Computed values

Formula  Space group  System  Method  Result
zinc-blende LiF  -  -  r2SCAN's harmonic phonons, and in part a learned potential's expansion of a structure that it relaxed and DFT didn't  zero-point renormalisation (ZPR) of the bandgap using r2SCAN phonons -1111 meV; band-gap shift ΔEg at room temperature from the static-lattice value, using r2SCAN phonons -1404 meV; temperature derivative of the energy gap at T ≈ 300 K, with r²SCAN phonons -1.703 meV/K
ZrNb2C  No. 65  -  r2SCAN+rVV10  formation energy -0.45 eV per atom
MoTc2P12  C2/c  -  r²SCAN  net magnetization 0.00 Bohr magnetons per atom
Zr3CuO(130)  No. 63  -  r2SCAN+rVV10  vacuum work function 3.74 eV
CuSi2Sb3  Cc  (11-1) surface  r²SCAN  surface energy γ 0.60 J/m²
TcGaSi  No. 107  -  r²SCAN  net magnetization 0.00 Bohr magnetons per atom
L21 Co2MnAl  -  -  r²SCAN  volumetric mass density 7.31 g/cm^3; energy relative to competing phases 8 meV/atom; atomisation energy per atom 4.42 eV per atom; total density of states (TDOS) at EF 0.41 per eV per atom
NiSbS3  C2/m  -  r²SCAN  bulk modulus K 39 GPa
monoclinic Nb6C5  -  -  PBEsol  formation energy -0.69 eV per atom
Cs24Cr7MoO28  P1  -  r2SCAN+U  net magnetization 0.00 Bohr magnetons per atom
LaScNiP2  No. 164  -  r²SCAN  formation energy -1.46 eV per atom
Ba7Bi4O  No. 12  -  the study of doping limits (r2SCAN+rVV10, against HSE06's band edges)  EC − EF at the n-type doping limit 0.91 eV; Fermi-level limit for hole doping, measured upward from the top of the valence band 1.30 eV